Calculated properties

[rev-vdW-DF2] α-ZrNCl [Pmmn]: calculated band gap of the free-standing monolayer = 1.86 eV